1. Fe(acac)3 on clean Cu(111), 0.67 intact molecules per nm²: r²SCAN+rVV10 (remark: partly dissociated, with a bond stretched by over 18%) shortest Fe(adsorbate)-Cu(surface) bond length 2.60 angstrom, shortest C(adsorbate)-Cu(surface) bond length 2.39 angstrom, shortest O(adsorbate)-Cu(surface) bond length 2.04 angstrom, largest Fe-O bond length change, adsorbed minus free molecule 2.216 angstrom, largest Δd(C-C) on adsorption 0.034 angstrom, largest C-O bond length change, adsorbed minus free molecule 0.025 angstrom
2. complex of TaClI₄ with AlCl₂I formed when TaI₅ and AlCl₃ exchange ligands in the gas phase, calculated as a singlet: PW6B95-D3(BJ)//ωB97X-D3(BJ) (remark: not checked against measurements) enthalpy minus the summed enthalpies of the isolated reactants, all at 298 K -105.4 kJ mol⁻¹
3. intermediate in the aqueous cleavage of the Ge-Cl bond of Ge(OH)3-Cl by HF2⁻, 3 further explicit waters, etchant at 1 mol/L, associative path; at this point: adduct: B3LYP-D4/C-PCM germanium–chlorine separation along the bond to the leaving group 2.394 angstrom, new Ge–F bond length 1.837 angstrom, ∠(new bond, bond to LG) 179 °
4. α-cristobalite SiO₂(101) surface with 4.9 single silanol groups per nm², band of the O-H stretch of OH bonded to Mo (one mode per cell) at the reacting site after the step O-MoCl4* + H2O + H2O → O-MoCl3(OH)* + HCl + H2O (earlier: MoCl5 binds at O-H and loses Cl as HCl), supercell cross-section 1.6 nm²: rev-vdW-DF2 (remark: such values missed their lab check in r2SCAN+rVV10; the product may have lower forms) harmonic normal-mode frequency 3545 cm⁻¹
5. Si₂N₂O/Si(001), Si dangling bond (backed by three Si, a centre of the Pb family) near the interface, 0.8 Å into the Si from interface 1, total charge +1, reaction: Si-H + H on an anion → bare Si + H2: DFT-r2SCAN (remark: one path at one site in one model; the same calculation in HSE06 missed its lab check) forward activation energy 0.45 eV, reverse barrier 0.38 eV, energy difference between final and initial states, E_f − Ei 0.07 eV
6. bare NiAl(110) versus amorphous SiO₂ with 4.1 OH per nm², initial uptake of HfCl4 after the inhibitor aniline (100 Pa; a full layer wherever it stays), partial pressure of the precursor: 10 Pa: transition-state theory on r²SCAN+rVV10 (no better than guessing on published processes) (remark: this method missed its lab check on sticking probabilities; first steps on ideal surfaces, not a film's selectivity; one patch of a glass that a learned potential made; the limits are for a further step that takes 1 s or no time; the slab has a lower form; this approach missed its lab check on selectivity; uptake on NiAl(110) may be too high) lower bound on log10 of the NiAl(110):SiO₂ uptake-rate ratio at 150 °C -22.2, lower bound on log10 of the NiAl(110):SiO₂ uptake-rate ratio at 250 °C -21.1, lower bound on log10 of the NiAl(110):SiO₂ uptake-rate ratio at 350 °C -20.3, upper-bound log10 uptake-rate ratio NiAl(110)/SiO₂ at 150 °C -14.5, upper-bound log10 uptake-rate ratio NiAl(110)/SiO₂ at 250 °C -12.5, upper-bound log10 uptake-rate ratio NiAl(110)/SiO₂ at 350 °C -11.1
7. Y-doped monoclinic Hf₀.₅Zr₀.₅O₂ (P21/c) with Y on 6.25% of cation sites and charge-compensating vacancies on 1.56% of O sites, on a (001) polar-phase template at +2% epitaxial strain, in its own energetically favored orientation, one Hf₁₅Zr₁₅Y₂O₆₃ quasirandom configuration: DFT-PBEsol (remark: not checked against measurements) orientationally averaged static dielectric constant, clamped cell 19.0, static permittivity normal to the film at fixed strain, with its long axis in the film's plane and its twofold axis in the film's plane 21.3, direction-averaged optical permittivity 5.01, smallest principal value of εr^S (static) 16.4, intermediate principal static dielectric constant (strain-clamped) 19.2, highest principal component of the static clamped-strain permittivity 21.3
8. rutile TiO₂–ZrO₂ with (110) superlattice ordering, 2/1 cation-layer stacking, stress-free P1̄ structure, ideal rutile axes, a ≤ b, monodomain, clamped-cell response at 0 K: DFT (LDA) (remark: the same calculation in r2SCAN+rVV10 missed its lab check; the rutile cell can't hold a distortion that may lower it; undoped rutile TiO2 comes out much too soft) dielectric constant κ normal to the layers, averaged over the field range ±1 MV/cm 78.1, ΔP⊥ at an out-of-plane field of 1 MV/cm 6.82 μC/cm2, energy-storage density W at E = 1 MV/cm (E ⊥ layers) 3.37 J/cm³
9. 4H-SiC (P6₃mc, No. 186), Oᵢ–Oᵢ center, 4H polytype, charge -2, Cs symmetry, local vibrational mode: the only one found about its light atoms, an asymmetric C-O-Si stretch: DFT-r2SCAN Δω_harm (¹⁶O → ¹⁸O at both defect O atoms) -41.9 cm⁻¹, ¹²C→¹³C isotope shift of the harmonic frequency for one C atom 1.44 Å from the defect's O -10.4 cm⁻¹
10. N3≡Ga• dangling bond near the Si₃N₄/Al₀.₂₅Ga₀.₇₅N polar-face interfaces, 0.6 Å into the Al0.25Ga0.75N from interface 1, the metal face, (0001), of Al0.25Ga0.75N against Si3N4, total charge +1, reaction: Ga-H + H on an anion → bare Ga + H2: r²SCAN + harmonic transition-state theory (remark: one path at one site in one model; only H's modes are counted; no tunnelling; not checked against measurements) forward H/D kinetic isotope effect at 125 °C 3.4, forward H/D kinetic isotope effect at 400 °C 2.2, reverse H/D kinetic isotope effect at 125 °C 2.0, reverse H/D kinetic isotope effect at 400 °C 1.9
11. zinc-blende InP (F4̄3m, No. 216), V_{In}–V_{P} center, charge -1, spin 1/2, about C3v symmetry, nucleus: P with 4 In at 2.53 to 2.58 Å, 2.53 Å from the atom with the most spin, mean of 3 alike: DFT-HSE06 (remark: this charge is never the stable one) local spin population from Voronoi analysis 0.033 electrons, integrated s spin density inside the atomic PAW sphere 0.002 electrons, integrated p spin density inside the atomic PAW sphere 0.014 electrons, d-orbital spin population in the atom's PAW sphere 0.001 electrons
12. amorphous InGaZnO₄ (a-InGaZnO₄), O atom (neighbours Ga at 1.90 Å (which has 4 O), Ga at 1.90 Å (4 O), Zn at 2.09 Å (4 O), Zn at 2.20 Å (5 O); 2.72 Å from the defect) at an O vacancy (charge +2; the missing O was bonded to 1 Ga and 3 Zn; nearest metals Zn at 2.1 Å, Zn at 2.6 Å, Zn at 2.7 Å, Ga at 2.9 Å and In at 3.5 Å): r²SCAN ΔSCF (remark: not checked against measurements; a learned potential made the glass; without the cell's charged background, about 0.2 eV higher per unit of positive charge) O 1s XPS binding energy shift vs. the mean over O atoms in the defect-free film 0.29 eV
13. bare Ir(111), surface Ir atom (bonded to 9 Ir, and to Zr of the adsorbate; level with the adsorbate-free surface's top heavy atom) beside intact adsorbed ZrCl4, coverage 0.98 per nm²: r²SCAN+rVV10 smallest bond length d(Ir–Ir) 2.65 angstrom, upper end of the Ir–Ir bond-length range 2.84 angstrom, r(Ir_surf–Zr_ads) 2.52 angstrom
14. CH₃Cl adspecies on the Si termination of Mo₅Si₃(110): optB88-vdW//rev-vdW-DF2 (remark: the same calculation in rev-vdW-DF2 missed its lab check) chemisorption or physisorption energy (negative if bound) -0.45 eV, E_f [CH₄(g)/HCl(g)/H₂(g) reference] 0.37 eV
15. V_O in a-In-Ga-Zn-O (In:Ga:Zn = 2:3:1), number of atoms: 174, sample index: 4, Fermi level: CBM, reference: ½O₂: DD-PBE0 (remark: a learned potential made the glass; not checked against measurements; corrected for the glass's own relaxation) combined formation (lowest) and long-range migration energy, E_f + Eb, in the +2 charge state 4.49 eV
16. gaseous RuCl2(OH)⁻, quintet, anion of: dichloro(hydroxo)ruthenium: B2GP-PLYP-D3(BJ)//ωB97X-D3(BJ) (remark: the singlet is spin-contaminated, so the true gap may differ much) E(singlet) − E(quintet) 0.67 eV
17. pristine (111) facet of Ni, ordered monolayer of the thiol C2H6S (R-SH → RS* + ½ H2, R = ethyl), 4.81 molecules per square nanometre, with 1 in the computational cell: rev-vdW-DF2 (remark: this kind of calculation missed its lab check; such changes were mostly too negative) ΔWF upon coating -2.07 eV
18. monoclinic HfO₂ (P21/c) alloyed with Si at 6.25% of the metal sites, on a (001) polar-phase template at -2% epitaxial strain, in its own energetically favored orientation, one Hf₃₀Si₂O₆₄ quasirandom configuration: DFT-PBEsol (remark: not checked against measurements) orientationally averaged static dielectric constant, clamped cell 18.3, static εzz at fixed strain, z along the film normal, the long axis along z and the twofold axis normal to z 15.6, direction-averaged optical permittivity 4.93, smallest principal value of εr^S (static) 15.5, intermediate principal static dielectric constant (strain-clamped) 19.3, highest principal component of the static clamped-strain permittivity 20.1
19. the gas-phase dissociative electron attachment e⁻ + VCl3(NHMe) → VCl3 + NHMe⁻: B2GP-PLYP-D3(BJ)//ωB97X-D3(BJ) (remark: not checked against measurements; spin-contaminated) 0 K thermochemical limit for the reaction 2.13 eV
20. the aqueous conversion of [CeO(H2O)6]²⁺ (pentagonal bipyramidal, singlet) to [CeO(H2O)7]²⁺ (dodecahedral, singlet), balanced by liquid water: ωB97M-V/SMD//B3LYP-D4 with no outer waters (remark: not checked against measurements) standard ΔG at 25 °C 1.4 kJ mol⁻¹
21. surface reaction BO(ads) → B(ads) + O(ads) on Rh(211): rev-vdW-DF2 transition-state B–O bond length for the bond being broken 2.06 angstrom, modulus of the imaginary harmonic frequency of the transition structure on a rigid slab 204 cm⁻¹, net atomic Bader charges summed over the adsorbate in the transition state -0.35 e, ZPE(TS) − ZPE(reactant state) -0.02 eV
22. substitutional F at the O site in a-InGaZnO with In:Ga:Zn = 10:1:1: HISS (remark: a learned potential made the glass; not checked against measurements; some sites trap no further electrons; some of its traps are shallow in r2SCAN, and may ionise in a larger cell) transition energy E(+1/-1), standard deviation over sites 0.43 eV
23. the gas-phase reaction HfCp2Cl2 + SiH3OSiOSiH3 → Hf(SiCl(OSiH3)2)Cp2Cl, second reactant: a molecular model of a twofold Si, which is a silylene; surface modeled: silica: ωB97X-D3(BJ) Hf–Cl bond distance (reacting bond, first reactant) 2.41 angstrom, MBO(Hf–Cl) for the reacting bond in the first reactant 1.03, Hirshfeld charge q_Hf in reactant 1 0.51 e
24. the aqueous oxidation of the Si-Ge bond of SiH2(GeH3)-GeH3 (a cluster model of SiGe) by HO2⁻, 3 further explicit waters, etchant at 1 mol/L, multistep oxidation: DLPNO-CCSD(T)/CBS//B3LYP-D4 plus ωB97M-V/SMD solvation (remark: this method missed its lab check) complexation free energy at 25 °C (reactant complex minus separated reactants) 22.9 kJ mol⁻¹, relative Gibbs energy of TS1 (Si-O formation, 25 °C, separated reactants taken as zero) 34.5 kJ mol⁻¹, Gibbs energy of the addition intermediate at 25 °C measured from the isolated reactants 17.2 kJ mol⁻¹, free energy of the second transition state (formation of the Ge-O bond with cleavage of the Si-Ge and O-O bonds) with respect to the isolated reactants at 25 °C 44.7 kJ mol⁻¹, free energy of the product complex with respect to the isolated reactants at 25 °C -421.8 kJ mol⁻¹